DFT results

At the r2SCAN meta-GGA level, cubic Al3Pu shows a Pu 6d PDOS at EF (states/eV/Pu atom) of 0.40, a Pu 5f PDOS at EF (states/eV/Pu atom) of 2.14 and an Al 3p PDOS at EF (states/eV/Al atom) of 0.19.
According to r2SCAN meta-GGA, AgAuGaMg (space group F-43m) has an Ag 4d PDOS at EF (states/eV/Ag atom) of 0.036, an Au 5d PDOS at EF (states/eV/Au atom) of 0.057, a Ga 4s PDOS at EF (states/eV/Ga atom) of 0.099 and a Ga 4p PDOS at EF (states/eV/Ga atom) of 0.39.
According to r2SCAN meta-GGA, La5PdRu2 (space group I4/mcm) has a La 5d PDOS at EF (states/eV/La atom) of 0.71, a La 4f PDOS at EF (states/eV/La atom) of 0.068, a Ru 4d PDOS at EF (states/eV/Ru atom) of 0.25 and a Pd 4d PDOS at EF (states/eV/Pd atom) of 0.10.
At the r2SCAN meta-GGA level, C2InSnZr4 (space group P-6m2) shows a Zr 4d PDOS at EF (states/eV/Zr atom) of 0.48, an In 5s PDOS at EF (states/eV/In atom) of 0.023, an In 5p PDOS at EF (states/eV/In atom) of 0.18, a Sn 5s PDOS at EF (states/eV/Sn atom) of 0.027, a Sn 5p PDOS at EF (states/eV/Sn atom) of 0.25 and a C 2p PDOS at EF (states/eV/C atom) of 0.047.
At the r2SCAN meta-GGA level, Co17H3Y2 (space group R-3m) shows an Y 4d PDOS at EF (states/eV/Y atom) of 0.36, a Co 3d PDOS at EF (states/eV/Co atom) of 0.84 and a H 1s PDOS at EF (states/eV/H atom) of 0.060.
At the r2SCAN meta-GGA level, LaScCu2Ga2 (space group P-3m1) shows a La 5d PDOS at EF (states/eV/La atom) of 0.93, a La 4f PDOS at EF (states/eV/La atom) of 0.068, a Sc 3d PDOS at EF (states/eV/Sc atom) of 0.47, a Cu 3d PDOS at EF (states/eV/Cu atom) of 0.10, a Ga 4s PDOS at EF (states/eV/Ga atom) of 0.015 and a Ga 4p PDOS at EF (states/eV/Ga atom) of 0.41.
According to r2SCAN meta-GGA, Cu2Mn3Pd7 (space group Fmmm) has a Mn 3d PDOS at EF (states/eV/Mn atom) of 0.18, a Pd 4d PDOS at EF (states/eV/Pd atom) of 0.24 and a Cu 3d PDOS at EF (states/eV/Cu atom) of 0.12.
According to r2SCAN meta-GGA, AlV7 (space group Cmmm) has a V 3d PDOS at EF (states/eV/V atom) of 1.14 and an Al 3p PDOS at EF (states/eV/Al atom) of 0.27.
At the r2SCAN meta-GGA level, Mg3FeAl9Si5 (space group P-62m) shows a Fe 3d PDOS at EF (states/eV/Fe atom) of 0.31, an Al 3p PDOS at EF (states/eV/Al atom) of 0.15 and a Si 3p PDOS at EF (states/eV/Si atom) of 0.19.
According to r2SCAN meta-GGA, Al3AuCoNiZr3 (space group P-6) has a Zr 4d PDOS at EF (states/eV/Zr atom) of 0.46, a Co 3d PDOS at EF (states/eV/Co atom) of 0.48, a Ni 3d PDOS at EF (states/eV/Ni atom) of 0.22, an Au 5d PDOS at EF (states/eV/Au atom) of 0.073 and an Al 3p PDOS at EF (states/eV/Al atom) of 0.14.
According to r2SCAN meta-GGA, B6Fe3Y4 (space group C2/m) has an Y 4d PDOS at EF (states/eV/Y atom) of 0.32, a Fe 3d PDOS at EF (states/eV/Fe atom) of 0.50 and a B 2p PDOS at EF (states/eV/B atom) of 0.066.
According to r2SCAN meta-GGA, Mg2Rh5Si2As (space group P4/mbm) has a Rh 4d PDOS at EF (states/eV/Rh atom) of 0.23, a Si 3p PDOS at EF (states/eV/Si atom) of 0.084, an As 4s PDOS at EF (states/eV/As atom) of 0.058 and an As 4p PDOS at EF (states/eV/As atom) of 0.24.